## WO2Cl/W(110)
RPBE//rev-vdW-DF2 results
remark: the same calculation in rev-vdW-DF2 missed its lab check
adsorption energy E_ads (negative = bound): -3.93 eV
formation energy ΔE_f with respect to solid tungsten and gaseous HCl, H2O and H2: -2.61 eV

## O-site vacancy in a low-density amorphous InGaZnO4 model (5.24 g/cm³), averaged across sites
r²SCAN results
remark: a learned potential made the glass; probably too shallow; leaves out levels buried in the valence band, so may be too shallow
ε_def − E_CBM (occupied Kohn-Sham level), q = 0: -1.04 eV